Computed values

With PBE, we obtain for PbGeSSe (Pmm2, orthorhombic) a formation energy of -0.34 eV per atom.
Calculations on Cs2PtH3F3 (Fmm2, orthorhombic) with LDA (remark: doubtful: it includes the strain energy of another functional's geometry) yield a formation energy of -1.47 eV per atom.
With LDA, we obtain for Zr2PtS2Se4 (P3m1) (remark: doubtful: it includes the strain energy of another functional's geometry) a formation energy of -1.15 eV per atom.
Calculations on SrPtZn (Ima2, orthorhombic) with RPBE (remark: doubtful: it includes the strain energy of another functional's geometry) yield a formation energy of -0.56 eV per atom.
Calculations on Pb2LaNbO6 (Pmm2, orthorhombic) with LDA yield a formation energy of -2.49 eV per atom.
With LDA, we obtain for AlSc6InN8 (C2/m) a formation energy of -1.95 eV per atom.
With rev-vdW-DF2, we obtain for SnGeTe4 (P-3m1, trigonal) a formation energy of -0.05 eV per atom.
Calculations on Sr2CaFeO4 (Pmmm) with PBE (remark: doubtful: it includes the strain energy of another functional's geometry) yield a formation energy of -2.15 eV per atom.
With SevenNet-l3i5 (machine-learned potential), we obtain for Bi2RuScO6 (P4/mmm, tetragonal) a formation energy of -1.41 eV per atom.
Calculations on Pb2SeTe (P4/mmm, tetragonal) with MACE-MPA-0 (machine-learned potential) yield a formation energy of -0.47 eV per atom.
With WC, we obtain for TiVO4 (I-4m2, tetragonal) (started as I-4m2) (remark: doubtful: it includes the strain energy of another functional's geometry) a formation energy of -2.69 eV per atom.
Calculations on Li2AuNbO4 (P-6m2, hexagonal) with MACE-MPA-0 (machine-learned potential) yield a formation energy of -1.61 eV per atom.
Calculations on Ta2TiW2C5 (C2/m, monoclinic) with PBEsol yield a formation energy of -0.45 eV per atom.
Calculations on Sc2SrSnO6 (R3, rhombohedral) with LDA (remark: doubtful: it includes the strain energy of another functional's geometry) yield a formation energy of -3.26 eV per atom.
Calculations on NiSbS2Te2 (P-6m2, hexagonal) with PET-OMat-S (machine-learned potential) yield a formation energy of 0.07 eV per atom.
Calculations on Ag9InSb2 (P-6m2, hexagonal) with PET-OMAD-S (machine-learned potential) yield a formation energy of 0.12 eV per atom.
With PBEsol, we obtain for ZrNb2MoN4 (Cm, monoclinic) (remark: doubtful: it includes the strain energy of another functional's geometry) a formation energy of -1.14 eV per atom.
Calculations on VNiGe2Si2 (F222, orthorhombic) with PBE yield a formation energy of 0.02 eV per atom.
With LDA, we obtain for rutile tungsten dioxide (remark: doubtful: it includes the strain energy of another functional's geometry) a formation energy of -2.30 eV per atom. Experimentally, WO2 (P21/c) has a formation enthalpy of -580 kJ/mol (298 K).
With PBEsol, we obtain for Co2RuPd2Si5 (P4mm) a formation energy of -0.46 eV per atom.
Calculations on Pb2ZrSnO6 (P4/mmm) with r2SCAN+rVV10 (remark: doubtful: it includes the strain energy of another functional's geometry) yield a formation energy of -2.26 eV per atom.
Calculations on PtPd2NiSi4 (Pm, monoclinic) with PBEsol yield a formation energy of -0.63 eV per atom.
With PBE, we obtain for RuNiCu (P3m1, trigonal) a formation energy of 0.17 eV per atom.
Calculations on wurtzite ZnS (P63mc) with PBE+D3(BJ) yield a formation energy of -0.87 eV per atom. Measurements on ZnS (phase not stated) find a formation enthalpy of -205.6 kJ/mol, or -1.065 eV/atom (298 K).
With PET-MAD-S 1.6 (machine-learned potential), we obtain for MgSiP2 (magnesium silicon phosphide) (R-3m, rhombohedral) a formation energy of -0.27 eV per atom.
With r2SCAN+D3(BJ), we obtain for Lu4O3S3 (Cm, monoclinic) (remark: doubtful: it includes the strain energy of another functional's geometry) a formation energy of -3.04 eV per atom.
Calculations on Sr4Bi2O (I4/mmm, tetragonal) with PBEsol yield a formation energy of -1.54 eV per atom.
Calculations on Sn3GeSi8 (Cm, monoclinic) with PBEsol yield a formation energy of 0.12 eV per atom.
With PBE, we obtain for α-RuP4 (P21/c) a formation energy of -0.45 eV per atom.
With r2SCAN, we obtain for Na2YBiSb (P4/nmm, tetragonal) (remark: doubtful: it includes the strain energy of another functional's geometry) a formation energy of -0.39 eV per atom.
With PW91, we obtain for RuCo2Ni2Si10 (I4mm, tetragonal) (remark: doubtful: it includes the strain energy of another functional's geometry) a formation energy of -0.33 eV per atom.
With PBEsol, we obtain for gamma-TaNO a formation energy of -2.00 eV per atom.